First-principles data

Ta₃W₄ [I4/mmm] | r2SCAN+SOC (remark: doubtful: it includes the strain energy of another functional's geometry) | energy of formation: -0.1 eV/atom
C5H5NO3S [P21/c], at 2 GPa | HSE06+D3(BJ) | lowest optical phonon at the zone centre (negative if imaginary): 23.92 cm⁻¹
Mg₂CoZn₃ [R3̄m] | HISS | computed band gap: 0.0 eV
Mg4CuPdGe2 [P-6m2], -1% uniaxial strain along [1-100] | PET-MAD-S 1.6 (machine-learned potential) | energy relative to the unstrained cell: 0.617 meV/atom | uniaxial stress, positive in tension: -1.074 GPa
Mn₃PtNi₂ [Pmma] | DFT-PBEsol | density of states within about 0.4 eV of the Fermi level: 0.736 states/eV per atom | spin polarisation near the Fermi level: -22.14 % | largest spin moment on one atom: 3.532 μB
Ni₃Au₄ [I4/mmm], spins alternating (110) planes | DFT-r2SCAN | density of states within about 0.4 eV of the Fermi level: 1.173 states/eV per atom | largest spin moment on one atom: 0.000 μB
WMoC [Pca21] | r2SCAN+rVV10 | volume: 12 Å³/atom
1T-Sc₂CCl₂ | r2SCAN+D3(BJ) | energy of formation: -1.9 eV/atom
ZrTeS₂ [Pm], +3% biaxial strain in the (001) plane | rev-vdW-DF2 | volume: 25 Å³/atom
BaAgPO₄ [P4̄2₁m] | OFR2 | onset of strong absorption (10 per μm): 4.812 eV | reflectance at 589 nm: 8.829 % | refractive index at 589 nm: 1.845 | extinction coefficient at 589 nm: 0.000 | refractive index at 193 nm: 2.018 | extinction coefficient at 193 nm: 0.647
MgTaRu₂ [Fm3̄m] | DFT-HSE06 (remark: doubtful: it includes the strain energy of another functional's geometry) | energy of formation: -0.5 eV/atom
C₃H₃BrN₂O₃ [P2₁/m] | r2SCAN+D3(BJ) | mean electron mass: 4.57 m_e
titanium(IV) sulfide, atomically thin sheet, +3% biaxial strain in its plane | DFT-r2SCAN | electron affinity: 5.7 eV
Al₃B₂P₅ [I4̄m2], on the lattice of Al3B2As5 | DFT-r2SCAN | mean electron mass: 0.37 m_e
Sn₂CdTe₃ [C2/c] | DFT-r2SCAN | volume: 31 Å³/atom
Ti2Si3C5 [I-4m2] | MACE-MPA-0 (machine-learned potential) | bulk modulus: 172 GPa